Calculated properties

At the PET-OMAD-S+D3(BJ) (machine-learned potential) level, Ga6P2As3Sb [P-4m2] shows a volume of 22.0 Å3/atom.

At the LDA level, Li2SiN2 [I4/mmm] shows a volume of 13.0 Å3/atom.

According to LDA, GaBP2 [P3m1] has a volume of 15.3 Å3/atom.

According to N12-SX, In3GaP3As [Pm] (at 4 GPa) has a volume of 23.5 Å3/atom.

According to r²SCAN, CaIn2PbBr6 [R3] (-1.5% uniaxial strain parallel to [0001]) has a volume of 36.7 Å3/atom.

At the r²SCAN level, Mg3SrO4 [Cmmm] shows a volume of 11.3 Å3/atom.

According to rVV10, InAlP2 [I-42d] (+3% biaxial strain in the (001) plane) has a volume of 24.2 Å3/atom.

At the PBEsol+D3(BJ)+SOC level, B3 BeTe (-0.75% uniaxial strain parallel to [110]) shows a volume of 21.2 Å3/atom.

According to LDA, Cd2MgSTe2 [I-4m2] has a volume of 29.8 Å3/atom.

At the r²SCAN level, AlHfBi [P4/nmm] shows a volume of 23.1 Å3/atom.

At the LDA level, Rb2Au2Se3S [Amm2] shows a volume of 26.7 Å3/atom.

According to PBEsol, CaGa2Se2Te2 [Cccm] has a volume of 27.5 Å3/atom.

At the PBEsol level, LiSbTe2 [R-3m] shows a volume of 27.3 Å3/atom.

At the HSE12s level, Nb6Cr [C2/m] shows a volume of 17.0 Å3/atom.

At the r²SCAN level, Cr2Ru [Fd-3m] shows a volume of 12.1 Å3/atom.

According to r²SCAN, KRbCrH5 [Pmmm] (remark: not the ground state) has a volume of 17.0 Å3/atom.

At the LDA level, AuSb [P63/mmc] shows a volume of 22.7 Å3/atom.

According to PBEsol, Ag3PS2Te2 [C2] has a volume of 23.5 Å3/atom.

At the PET-OMat-S (machine-learned potential) level, CdSnO3 [R3c] shows a volume of 13.0 Å3/atom.

According to r²SCAN, LaYCu2O4 [P-6m2] (superlattice with a 2 + 2 repeat) has a volume of 16.7 Å3/atom.

At the PET-MAD-S 1.6 (machine-learned potential) level, LaCuAs [P63/mmc] shows a volume of 21.4 Å3/atom.

According to PBEsol, LaMnNbO6 [P312] has a volume of 12.9 Å3/atom.

At the r2SCAN+rVV10 level, AgCuZnPbTe4 [I-4] shows a volume of 30.6 Å3/atom.

According to MACE-MPA-0 (machine-learned potential), BaSrGe2O6 [Fm-3m] has a volume of 12.0 Å3/atom.